Computed values

compound & system & theory & remark & average bond distance between W and the carboxyl O of the ligand [Å] & average tungsten–oxo bond length [Å] & average W–OH₂ bond length [Å] & H-bond count with outer waters (solute as donor) & number of H-bonds accepted by the solute from the outer waters \\
\hline
[WO$_{2}$(C$_{2}$HO$_{4}$)(C$_{2}$O$_{4}$)(H$_{2}$O)]⁻(aq) & octahedral, singlet, ligand bound by 3 carboxyl O, protonated at carboxyl O; ligand, in any protonation state: oxalate & B3LYP-D4/C-PCM with 12 explicit outer waters & a species may have a lower form & 2.041 & 1.741 & 2.286 & 2 & 8 \\